DFT results

[r2SCAN meta-GGA] NbGeSb (space group P4/nmm): volume = 19.1 Å^3/atom
[r²SCAN-D4] AlIn[Co(CN)6]2 strained by +1.2%: mass density = 1.83 g/cm³, largest cavity diameter = 3.62 Å
[r2SCAN meta-GGA] cubic Pd1 Tl1 (space group Pm-3m): mass density = 13.54 g/cm³, E_coh = 3.24 eV/atom, DOS(E_F) = 0.30 per eV per atom
[vdW-DF3-opt2] rhombohedral Cs3 I2 (space group R-3m): volume = 66.8 Å^3/atom
[r2SCAN meta-GGA] Ba2Pd2Cd (space group Immm), (001) surface: surface formation energy = 0.51 J/m^2
[VASP (PBEsol)] ZnSe with Li impurities at 10^17.7 cm⁻³, grown at 1000 °C under conditions corresponding to 1 on a scale from anion-poor (0) to anion-rich (1): log10 p (cm^-3) = 18.29, log10(compensating charge concentration [cm^-3]) = 15.91, supersaturation expressed as a chemical potential difference = -1.09 eV
[HSE06 hybrid DFT] cubic Ge1 K2 O6 W1 (space group Fm-3m): calculated lowest direct bandgap = 4.07 eV
[r2SCAN meta-GGA] HfNi2Ge2 (space group I4/mmm): heat of formation = -0.48 eV/atom
[DFT (PBEsol)] cation-first junction between InAs and underlying Al2In2AsSb3 held at −1% strain: unsigned barrier strain = 1.23 %
[r2SCAN meta-GGA] LiZn5SiP9 (space group Pnma): volume = 18.3 Å^3/atom
[r2SCAN meta-GGA] orthorhombic Nd1 Ni1 Sn2 (space group Cmmm) (remark: 4f levels left out): calculated E_gap = 0.00 eV
[RPBE] cubic Cu1 Pd1 Rh1 Sn1 (space group F-43m), (110) face: RPBE-calculated carbon adsorption energy ΔE_C* = 2.84 eV